antiperovskite copper palladium nitride(111) surface, outermost layer N, subsurface PdCu3 and, on the other side, outermost layer PdCu3, subsurface N; r²SCAN; average surface energy 1.61 J/m2; mean direction-averaged surface stress (tensile positive) 1.5 N/m